Br₆Hg₃Se₂Zr(0 0 1) in P2₁/c, 6.8 Å slab
functional: GGA-PBEsol
ionization potential (IP): 5.40 eV

AgIn₂SbTe₂(1 0 0) in Cmc2₁, 13.7 Å slab
functional: GGA-PBEsol
ionization potential (IP): 4.42 eV